AgInV₂O₇ (C2, #5) | hybrid DFT (HSE06) | formation energy -1.97 eV/atom
Cs₃KLi₂(PO₄)₂ (P2₁/m, #11) | DFT (r2SCAN) | formation energy -2.44 eV/atom